- amorphous Ga-Zn-O with Ga:Zn = 5:1, O vacancy with one H 2.3 Å away (charge 0; as H on metal; the missing O was bonded to 3 Ga; the metals nearest to the vacant site are Ga at 1.8 Å, Ga at 2.0 Å, Ga at 2.2 Å, Ga at 3.1 Å and Zn at 3.4 Å): HSE06 (remark: not checked against measurements; a learned potential made the glass) relative energy E_rel (zero at the mean of the two neighboring charge states, positive for a never-stable form) 1.09 eV
- amorphous In-Ga-Zn-O (In:Ga:Zn = 3:1:1), In atom (bonded to 5 O; to 6 O without the defect; 2.51 Å from the defect) at an O vacancy with one H 3.4 Å away (charge -1; as H on metal; the missing O was bonded to 2 In, 1 Ga and 1 Zn; the metals nearest to the vacant site are In at 1.9 Å, In at 1.9 Å, In at 2.5 Å, Zn at 2.5 Å and Ga at 3.3 Å): r2SCAN (remark: not checked against measurements; a learned potential made the glass; metals trap two of the electrons, and in HSE06 such forms are almost never as stable as charge +1; without the cell's charged background, about 0.2 eV higher per unit of positive charge; with the core hole its sign may differ) initial-state In 1s binding energy relative to the average for indium in the defect-free film -0.04 eV, ΔEB(In 1s, initial state) with respect to the same site in the defect-free cell -0.19 eV
- SiO2 on Si(001), Si dangling bond (backed by three Si, a centre of the Pb family) near the interface, 0.9 Å into the Si from interface 1, total charge -1, reaction: Si-H + H in a bond of the channel → bare Si + H2: r²SCAN + harmonic transition-state theory (remark: one path at one site in one model; the bonds that change differ from those named; the reactants have a lower arrangement; only H's modes are counted, with one too many at the saddle; no tunnelling; the same calculation in HSE06 missed its lab check) factor by which the forward reaction is faster with hydrogen than with deuterium at 125 °C 1.8, factor by which the forward reaction is faster with hydrogen than with deuterium at 400 °C 1.4
- the product complex of the gas-phase ligand exchange BBr3 + Al(CH3)2Cl → BBr2Cl + Al(CH3)2Br, singlet: ωB97X-D3(BJ) entropy relative to the separated reactants at 298 K and 1 bar -176.3 J/(mol K), Br···Al separation in the additional bonding contact between the reactants 2.47 Å, bond order (Mayer) of the additional Br···Al bonding interaction between the reactants 0.59, Hirshfeld charge of the first reactant fragment 0.01 e
- In2O3 with an amorphous structure, one H2 molecule, at one cell's lowest site, centred 2.22 Å from the nearest atom of the undisturbed glass, closest contact H to O 2.10 Å: PBE0-D3(BJ) on r²SCAN+rVV10 geometries (remark: not checked against measurements; a learned potential made the glass; for the intact gas, which may also react with the glass) incorporation energy E_inc (free-gas reference, negative means bound) 0.53 eV
- the reaction AlH2* + NiCl2* → AlH2Cl* + NiCl* on Al-terminated NiAl(100): rev-vdW-DF2 breaking Ni-Cl bond distance at the TS 2.40 Å, d(Al–Cl) at the transition state for the incipient bond 2.54 Å, transition-state imaginary-mode wavenumber with immobile slab atoms, sign dropped 44 1/cm, transition-state net Bader charge of the adsorbate -3.01 e, ΔE_ZPE‡ for the forward reaction 0.01 eV
- interstitial H near the interfaces of ZrO2 over SiO2 on Si(001), 0.7 Å into the amorphous SiO2 from interface 2, the first interface of SiO2 with ZrO2, bonded to 1 O at charge +1, bonded to 2 Zr at charge -1: r2SCAN (remark: one site in one model; one charge is only metastable; the H stays a proton, with its electrons on the stack's own atoms; the same calculation in HSE06 missed its lab check) thermodynamic transition level ε(+1/0) relative to the Si valence band maximum 0.95 eV
- I-covered Ge(100) at 9.4 I atoms/nm², starting from the clean p(2×2) buckled-dimer surface, reaction 1/2 I2(g) → I(surface), 1.28 nm² cell: RPBE//r²SCAN+rVV10 (remark: r2SCAN+rVV10 missed its lab check on metals; a rebuilt layer, which a real surface needn't reach) average reaction energy from zero to this coverage -0.65 eV, coverage-averaged reaction energy, 7.8 nm⁻² → this coverage -0.25 eV
- 4H-SiC (P63mc), Re on Si's site, 4H polytype, charge -1, on the Si site with 4 C at 1.89 to 1.90 Å: r2SCAN (remark: such values missed their lab check) C 1s binding energy shift from the defect-free crystal in the initial-state approximation, for one atom 2.0 Å from the defect centre (lower value of 2 site types at this distance) -0.73 eV, mean C 1s BE shift vs. defect-free bulk in the initial-state approximation (3 atoms 2.0 Å from the defect centre, higher-valued of 2 groups at this distance) -0.49 eV
- bare GaN(10-10), surface N atom (bonded to 4 Ga; 0.1 Å below the adsorbate-free surface's top heavy atom) beside reacted NF3 (split into N2 (with N from the slab, on Ga) and 3 × F (on Ga)), coverage 1.01 per nm²: r²SCAN+rVV10 (remark: other products may be lower) minimum bond distance r_min(N–Ga) 1.88 Å, longest N-Ga bond distance 2.17 Å
- amorphous Al2O3 on amorphous InGaZnO4, Ga atom (bonded to 4 O at 1.79 to 1.88 Å; 3.1 Å from the defect's centre; 0.3 Å into the amorphous InGaZnO4 from the interface) at an O vacancy with added H (charge +3; 2.1 Å into the amorphous InGaZnO4 from the interface) in a stack: r²SCAN ΔSCF on HSE06 geometries (remark: atoms' shifts narrowly missed their lab check; one small model of the interface; includes a wider rearrangement of the stack; an unsure alignment; atoms move off their sites; the passivant doesn't stay bonded at the defect) Ga 2p CLS vs. the same atom with the defect absent 0.61 eV
- amorphous In-Ga-Zn-O (In:Ga:Zn = 10:1:1), O atom (bonded to 4 In; 3.38 Å from the defect) at interstitial H (charge +1; as a hydroxyl; nearest metals In at 2.4 Å, In at 2.6 Å, In at 2.7 Å, In at 2.8 Å and In at 3.1 Å): r2SCAN (remark: such values missed their lab check; a learned potential made the glass) ¹⁷O quadrupolar coupling constant C_Q -1.74 MHz, asymmetry ηQ of the quadrupole coupling tensor 0.52
- amorphous In-Zn-O with In:Zn = 5:1, In atom (bonded to 5 O; 3.63 Å from the defect) at an O vacancy holding two H (charge 0; as two H on metals; the missing O was bonded to 3 In; nearest metals In at 2.0 Å, In at 2.3 Å, In at 2.5 Å, Zn at 2.9 Å and In at 3.4 Å): r2SCAN (remark: not checked against measurements; a learned potential made the glass; with the core hole its sign may differ) initial-state In 1s binding energy relative to the average for indium in the defect-free film -0.14 eV, ΔEB(In 1s, initial state) with respect to the same site in the defect-free cell 0.09 eV
- amorphous SiO2 with 1.4 free OH per nm², ligand transfer O* + WOF4 → O-WOF3* + F*, which hands F to a top Si atom (originally bonded to 4 O), 1.45 nm² cell: transition-state theory on HSE06-D3(BJ)//r²SCAN+rVV10 (remark: not checked against measurements; a higher saddle may lie on the way; one patch of a glass that a learned potential made; the site is in a strained three-membered ring; the surface is metastable, as it has a lower form) log10 of the rate of passing over the activation barrier in s⁻¹ per available site, gas reactant at 1 Torr, 150 °C 1.4, log10 of the rate of passing over the activation barrier in s⁻¹ per available site, gas reactant at 1 Torr, 250 °C 1.2, log10 of the rate of passing over the activation barrier in s⁻¹ per available site, gas reactant at 1 Torr, 350 °C 1.1, log10 of the rate coefficient in s⁻¹ for crossing the activation barrier from the adsorbed state, 150 °C 3.1, log10 of the rate coefficient in s⁻¹ for crossing the activation barrier from the adsorbed state, 250 °C 5.0, log10 of the rate coefficient in s⁻¹ for crossing the activation barrier from the adsorbed state, 350 °C 6.3
- hydroxylated monoclinic HfO2(001), with 7.6 bridging OH per nm², then modified (OH replaced by Br: 0.9 per nm²), recoil ejection of HfBr from the surface, kick along the outward normal to the group HfBr as a whole, which has 6 Hf-O bonds to the surface and whose Hf lies 2.44 Å below the highest atom, 1.06 nm² cell at 0 K: PBEsol on r²SCAN geometries (remark: not checked against measurements) ΔE for removal of neutral HfBr to infinity (all atoms frozen) 21.43 eV
- OH-terminated anatase TiO2(001) with 4.7 terminal OH groups per nm², reaction O-TiF3* + H2O → O-TiF2(OH)* + HF (co-reactant's ligand exchange; following O-H* + TiF4 → O-TiF3* + HF; the grafted Ti is bonded to one O and one OH of the surface), 1.28 nm² cell: r²SCAN+rVV10 (remark: this method missed its lab check on barriers) activation barrier from the adsorbed state 0.81 eV, ΔE‡ measured from the infinitely separated reactants 0.05 eV, energy barrier of the reverse surface reaction, from adsorbed products 0.03 eV, overall activation energy, largest rise from any state to a later one, with desorption included 1.23 eV
- gaseous GaMe2(NMe3), name: dimethyl(trimethylamine)gallium: binary-encounter-Bethe (BEB) theory on G0W0 levels//ωB97X-D3(BJ) (remark: not checked against measurements) energy of the electron-impact ionisation cross-section maximum 72 eV
- reaction 7/2 [Al(N(CH3)2)3]2(g) + ZrF4(g) → ZrAl3(s) + 4 AlF(g) + 21 CH3NCH2(g) + 21/2 H2(g): RPBE//rev-vdW-DF2 (remark: this method missed its lab check, putting depositions too far uphill) electronic contribution to the reaction energy 32.27 eV, ΔrG at 200 °C, pi = 1 bar for every gas 5.01 eV, ΔrG at 300 °C, pi = 1 bar for every gas 0.19 eV, ΔrG at 400 °C, pi = 1 bar for every gas -4.65 eV
- rock-salt AlN co-doped with 4.17 at.% B and 4.17 at.% Gd (cation basis), stress-free, one quasi-random Al44B2Gd2N48 cell: r2SCAN (remark: not checked against measurements) lattice constant a 4.107 Å
- amorphous In-Zn-O with In:Zn = 1:5, O atom (bonded to 4 Zn; 3.94 Å from the defect) at an O vacancy holding two H (charge 0; as two H on metals; the missing O was bonded to 2 In and 2 Zn; nearest metals Zn at 1.9 Å, In at 2.2 Å, In at 2.5 Å, Zn at 2.7 Å and Zn at 3.6 Å): LAK on r²SCAN geometries (remark: such values missed their lab check; a learned potential made the glass) ¹⁷O quadrupolar coupling constant C_Q -2.40 MHz
- IrSi (iridium monosilicide) (Pnma, No. 62), palladium diffusing by the vacancy mechanism, on Si's site, paired with a vacancy of Si, axes b < a < c, rich limits set by the pure elements or spontaneous vacancies, ignoring other compounds: RPBE on r²SCAN geometries (remark: the same calculation in r2SCAN missed its lab check; an upper bound; diffusion in real samples may be far faster) activation energy for diffusion including vacancy formation in the iridium-rich limit 2.18 eV, activation energy for diffusion including vacancy formation in the silicon-rich limit 3.51 eV
- Ti (titanium) (P6_3/mmc, No. 194), P at a vacancy trap site, vacancies in equilibrium, under 1 bar of P2, if no compound forms: PBEsol on rescaled r²SCAN geometries (remark: not checked against measurements; beyond the dilute limit, so only a formal value) log₁₀ solubility of P (P/host atomic ratio) at 100 °C 37.9, log₁₀ solubility of P (P/host atomic ratio) at 400 °C 19.2, log₁₀ solubility of P (P/host atomic ratio) at 800 °C 10.5
- interstitial Ni in amorphous Ta3N5, charge 0, mean over cells: r²SCAN+rVV10 on r²SCAN geometries (remark: not checked against measurements; a learned potential made the glass; charge or spin leaves the guest in some cells; an electronic state is unsure) migration barrier over 10 Å from the lowest-energy site 1.58 eV
- ordered Sc0.125Al0.875N (Cm, No. 8), Mn(Al), an ordered alloy, on the 2a site with 4 N neighbours at a mean 1.91 Å: DD-RSH-CAM (remark: this method missed its lab check on levels) zero-phonon transition energy for electron capture by the q = 0 defect 3.89 eV, reorganization energy for electron capture by the q = 0 defect 1.01 eV, ⟨ħω⟩ (e⁻ capture, initial q = 0) 74 meV, Huang–Rhys factor (lower bound) for electron capture in the 0 charge state 13.6, configuration-coordinate crossing-point barrier for electron capture by the 0 charge state 2.06 eV, Eem (radiative e⁻ capture, initial charge 0) 2.88 eV
- Ir(111) (clean surface), ordered monolayer of the alcohol C4H10O (R-OH → RO* + ½ H2, R = butyl), 3.93 molecules per nm², 1 per cell: r²SCAN+rVV10 on rev-vdW-DF2 geometries (remark: this kind of calculation missed its lab check; such changes were mostly too negative) work function shift ΔΦ on coating -1.05 eV
- bare Pd(111), Cl atom (bonded to 3 Pd of the surface) of reacted HCl (split into Cl (on Pd) and H (on Pd)), coverage 0.95 per nm²: RPBE ΔSCF on r²SCAN+rVV10 geometries (remark: not checked against measurements; other products may be lower) Cl 2p3/2 binding energy shift relative to Cl bonded to H in gas-phase HCl (work function of the adsorbate-free surface added) -4.28 eV
- HfZrO4 (Pc), Mg on Hf's site next to a vacancy of O, on the O site with 2 Hf + 1 Zr neighbours at a mean 2.11 Å, net spin 1 μB at charge -1 and 0 μB at charge -2, in a metastable form at charge -2: DD-r²SCAN (remark: such barriers missed their lab check, and real ones can be far lower) height of the crossing point above the initial-state minimum in the configuration coordinate diagram, electron capture at q = -1 0.02 eV, Marcus barrier for electron capture in charge state -1 0.01 eV
- surface-hydroxylated m-ZrO2(-111) (4.5 OH_br/nm²), Cl atom (bonded to Zr of the surface) of intact adsorbed Si2Cl6, coverage 0.75 per nm²: HSE06 ΔSCF on r²SCAN+rVV10 geometries (remark: its lab check passed, but had no case like this; partly dissociated, with a bond stretched by over 18%; a bond of the surface opens) Cl 2p3/2 binding energy (referenced to the vacuum level of the adsorbate-free surface, calibrated to one measured line) 203.14 eV
- NbB2 (niobium diboride) (P6/mmm, No. 191), one F atom captured by the Nb monovacancy, F next to 1 B, host B displaced off the lattice sites: PBEsol on rescaled r²SCAN geometries (remark: not checked against measurements; the real crystal is probably full of vacancies, unlike this ideal one) ZPE-uncorrected E_bind(F_i–vacancy) with attraction taken as positive 3.61 eV, energy released when the vacancy captures an interstitial F atom (positive if exothermic, with r²SCAN zero-point correction) 3.61 eV
- amorphous Ga-Zn oxide (Ga:Zn = 1:5), Zn atom (bonded to 4 O; 2.96 Å from the defect) at an O vacancy holding two H (charge +2; as one H on metal and a hydroxyl; the missing O was bonded to 4 Zn; nearest metals Zn at 1.9 Å, Zn at 1.9 Å, Zn at 2.3 Å, Zn at 2.9 Å and Zn at 3.1 Å): r2SCAN (remark: such values missed their lab check; a learned potential made the glass) ⁶⁷Zn NMR quadrupolar coupling parameter C_Q 32.2 MHz, asymmetry ηQ of the quadrupole coupling tensor 0.23
- C (carbon) (P6_3/mmc, No. 194), graphitic structure, in tension along [2-1-10], other stresses relaxed: r²SCAN+rVV10 gap between the layers (at 0% tensile strain) 3.333 Å, gap between the layers (at 1% tensile strain) 3.341 Å, gap between the layers (at 2.5% tensile strain) 3.345 Å, gap between the layers (at 5% tensile strain) 3.341 Å, gap between the layers (at 7.5% tensile strain) 3.332 Å, gap between the layers (at 10% tensile strain) 3.353 Å
- SiH3N(CH3)2* → SiH2N(CH3)2* + H* on a RuSi(110) slab (CsCl type, Ru/Si-terminated) with a preadsorbed Cl coverage of 7.2 nm⁻², 0.97 nm² cell: r²SCAN+rVV10//rev-vdW-DF2 (remark: the same calculation in rev-vdW-DF2 missed its lab check on clean surfaces' barriers; the barrier may be too high, as the path starts above the reactants' lowest state; the surface itself rearranges; the layer rearranges into a higher form than its reference, and a lower one may exist) ETS − E(gas-phase reactant) -0.86 eV, ETS(covered) − ETS(clean), both relative to the gas phase 1.29 eV